Computed values

Hf<sub>2</sub>Zr<sub>4</sub>TiN<sub>7</sub> (space group Cm, no. 8), neutral vacancy on the N sublattice (site 4 of 7), calculated in a cell of 42 atoms by r2SCAN → mean outward shift of the defect site's first shell of neighbours 0.089 Å, largest shift of a host atom 0.141 Å
TaMn<sub>4</sub>Ga (space group F-43m, no. 216), neutral vacancy on the Ga sublattice, calculated in a cell of 24 atoms by r2SCAN → mean outward shift of the defect site's first shell of neighbours -0.025 Å, largest shift of a host atom 0.053 Å
Ir3CoSi2 (space group Pmc21), neutral Co-on-Ir antisite (next to 8 Ir and 5 Si), 24-atom cell by r2SCAN → mean outward shift of the defect site's first shell of neighbours -0.028 Å, largest shift of a host atom 0.113 Å
CoZnO<sub>2</sub> (space group Pc, no. 7), neutral Co-on-Zn antisite, calculated in a cell of 32 atoms by PBEsol → mean outward shift of the defect site's first shell of neighbours -0.022 Å, largest shift of a host atom 0.057 Å
TiAlNb<sub>2</sub>C<sub>4</sub> (space group P-1, no. 2), neutral Al-on-Nb antisite, calculated in a cell of 32 atoms by r2SCAN → mean outward shift of the defect site's first shell of neighbours -0.018 Å, largest shift of a host atom 0.046 Å
Y<sub>3</sub>AgGa<sub>12</sub> (space group P4/mmm, no. 123), neutral vacancy on the Ga sublattice (site 1 of 5), calculated in a cell of 32 atoms by r2SCAN → mean outward shift of the defect site's first shell of neighbours -0.066 Å, largest shift of a host atom 0.237 Å
In<sub>7</sub>As<sub>3</sub>Sb<sub>4</sub> (space group Cm, no. 8), neutral In-on-As antisite (site 2 of 3), calculated in a cell of 42 atoms by r2SCAN → mean outward shift of the defect site's first shell of neighbours 0.090 Å, largest shift of a host atom 0.120 Å
Sc<sub>2</sub>HfPd<sub>9</sub> (space group P4/mmm, no. 123), neutral vacancy on the Pd sublattice (site 1 of 4), calculated in a cell of 24 atoms by r2SCAN → mean outward shift of the defect site's first shell of neighbours -0.038 Å, largest shift of a host atom 0.060 Å
TbAg2Si2 (space group I4/mmm), neutral Tb vacancy, 25-atom cell by PBEsol → mean outward shift of the defect site's first shell of neighbours -0.006 Å, largest shift of a host atom 0.036 Å
Ru3P2 (space group P-3m1), neutral P vacancy, 30-atom cell by r2SCAN → mean outward shift of the defect site's first shell of neighbours -0.132 Å, largest shift of a host atom 0.568 Å
ScFe<sub>4</sub>Si<sub>2</sub> (space group P4<sub>2</sub>/mnm, no. 136), neutral vacancy on the Si sublattice, calculated in a cell of 28 atoms by PBEsol → mean outward shift of the defect site's first shell of neighbours -0.072 Å, largest shift of a host atom 0.158 Å
In<sub>2</sub>GaBSb<sub>4</sub> (space group Pmm2, no. 25), neutral vacancy on the Ga sublattice, calculated in a cell of 32 atoms by r2SCAN → mean outward shift of the defect site's first shell of neighbours -0.290 Å, largest shift of a host atom 0.427 Å
Ca3YPt4 (space group I4/mmm), neutral Y-on-Ca antisite (8-fold site), 32-atom cell by r2SCAN → mean outward shift of the defect site's first shell of neighbours -0.054 Å, largest shift of a host atom 0.056 Å
Na<sub>2</sub>AgPbCl<sub>6</sub> (space group R3, no. 146), neutral vacancy on the Cl sublattice (site 1 of 2), calculated in a cell of 30 atoms by r2SCAN → mean outward shift of the defect site's first shell of neighbours 0.206 Å, largest shift of a host atom 0.371 Å
PdAu<sub>2</sub>In (space group I-4m2, no. 119), neutral vacancy on the Au sublattice (site 2 of 2), calculated in a cell of 32 atoms by r2SCAN → mean outward shift of the defect site's first shell of neighbours -0.059 Å, largest shift of a host atom 0.105 Å
MoPtNi<sub>4</sub> (space group F-43m, no. 216), neutral Mo-on-Ni antisite, calculated in a cell of 24 atoms by r2SCAN → mean outward shift of the defect site's first shell of neighbours 0.028 Å, largest shift of a host atom 0.053 Å
Ti<sub>6</sub>C<sub>2</sub>NO<sub>3</sub> (space group C2/m, no. 12), neutral vacancy on the O sublattice (site 2 of 2), calculated in a cell of 36 atoms by r2SCAN → mean outward shift of the defect site's first shell of neighbours -0.001 Å, largest shift of a host atom 0.061 Å
InLi2RbCl6 (space group R-3, No. 148), V_Cl^{0}, 30 atoms/cell by HSE06 → mean outward shift of the defect site's first shell of neighbours 0.175 Å, largest shift of a host atom 0.373 Å
ordered MgGa<sub>4.5</sub>Al<sub>0.5</sub> (space group P4/mmm, no. 123), neutral vacancy on the Ga sublattice (site 1 of 4), calculated in a cell of 24 atoms by r2SCAN → mean outward shift of the defect site's first shell of neighbours -0.101 Å, largest shift of a host atom 0.233 Å
MoNi<sub>14</sub>Ga (space group P4/mmm, no. 123), neutral vacancy on the Ni sublattice (site 1 of 5), calculated in a cell of 32 atoms by r2SCAN → mean outward shift of the defect site's first shell of neighbours -0.030 Å, largest shift of a host atom 0.041 Å
ordered CdS<sub>0.375</sub>Se<sub>0.625</sub> (space group P3m1, no. 156), neutral vacancy on the Se sublattice (site 1 of 5), calculated in a cell of 48 atoms by HSE06 → mean outward shift of the defect site's first shell of neighbours -0.449 Å, largest shift of a host atom 0.584 Å
Pt3Ag2 (space group R-3m), neutral Ag vacancy, 35-atom cell by r2SCAN → mean outward shift of the defect site's first shell of neighbours -0.043 Å, largest shift of a host atom 0.055 Å
Sc<sub>3</sub>Rh<sub>2</sub>PdGa<sub>3</sub> (space group P31m, no. 157), neutral Sc-on-Rh antisite, calculated in a cell of 27 atoms by r2SCAN → mean outward shift of the defect site's first shell of neighbours 0.147 Å, largest shift of a host atom 0.405 Å
NbPt<sub>9</sub>Zn<sub>2</sub> (space group P4/mmm, no. 123), neutral vacancy on the Pt sublattice (site 2 of 4), calculated in a cell of 24 atoms by r2SCAN → mean outward shift of the defect site's first shell of neighbours -0.053 Å, largest shift of a host atom 0.154 Å